Dissolved Ta in TiAl3 (I4/mmm) (rich limits set by the pure elements or spontaneous vacancies, ignoring other compounds) was studied in RPBE on r2SCAN geometries (remark: the same calculation in r2SCAN missed its lab check; this route is in doubt), where its equilibrium activation energy for diffusion by the Al vacancy mechanism, relative to its most stable site (Ti-rich limit) equals 2.75 eV and its Q (V_Al mechanism, equilibrium, Al-rich, from the most stable site) equals 5.27 eV.

Within optB86b-vdW on r2SCAN geometries, dissolved Sn in CuAl2 (I4/mcm) (rich limits set by the pure elements or spontaneous vacancies, ignoring other compounds) (remark: the same calculation in r2SCAN missed its lab check; this route is in doubt) is found to have an equilibrium activation energy for diffusion by the Al vacancy mechanism, relative to its most stable site (Cu-rich limit) of 1.63 eV and a Q (V_Al mechanism, equilibrium, Al-rich, from the most stable site) of 1.86 eV.

Mo solute in scandium trialuminide (No. 221) (chemical potentials bounded by the elemental phases or spontaneous vacancy formation, competing compounds not considered) was studied in optB86b-vdW on r2SCAN geometries (remark: the same calculation in r2SCAN missed its lab check), where its Q (V_Al mechanism, equilibrium, Al-rich, from the most stable site) equals 4.31 eV and its equilibrium activation energy for diffusion by the Al vacancy mechanism, relative to its most stable site (Sc-rich limit) equals 2.60 eV.

Ru solute in nickel monoaluminide (No. 221) (chemical potentials bounded by the elemental phases or spontaneous vacancy formation, competing compounds not considered) was studied in DFT-r2SCAN (remark: this method missed its lab check; this route is in doubt), where its equilibrium activation energy for diffusion by the Al vacancy mechanism, relative to its most stable site (Ni-rich limit) equals 3.87 eV and its Q (V_Al mechanism, equilibrium, Al-rich, from the most stable site) equals 7.04 eV.